{"formula": "HfSe2", "case": "sheet, two layers, parallel, Se over Se", "xc": "PBE+D3(BJ)", "calculated band gap [eV]": 0.6}
{"formula": "In2SeS", "case": "sheet, two monolayers stacked with a 180° twist, selenium above indium", "xc": "PBE+D3(BJ)", "binding energy of the two layers [J/m²]": 0.285}
{"formula": "HfTiSe2Te2", "sg": "P3m1", "xc": "r²SCAN+D3(BJ)", "formation energy [eV per atom]": -1.2}
{"formula": "CdHgZn2Te4", "sg": "P3m1", "case": "1 + 1 superlattice", "xc": "MACE-MPA-0 (machine-learned potential)", "volume [Å³ per atom]": 33}
{"formula": "Nb2Mo4IrPt", "sg": "Pm", "xc": "r2SCAN", "volume [Å³ per atom]": 16}
{"formula": "BaSrTiRuO6", "sg": "P4mm", "case": "SL with (m, n) = (1, 1)", "xc": "TPSS", "remark": "doubtful", "density of states within about 0.4 eV of the Fermi level [states/eV per atom]": 0.327, "largest spin moment on one atom [μB]": 0.574}
{"formula": "AgIr", "sg": "P4/mmm", "case": "3 + 3 superlattice", "xc": "PBE", "calculated band gap [eV]": 0.0}
{"formula": "Hf3Zr3C2N2", "sg": "Pm", "case": "SL with (m, n) = (2, 2)", "xc": "r2SCAN", "remark": "doubtful: it includes the strain energy of another functional's geometry", "formation energy [eV per atom]": -1.2}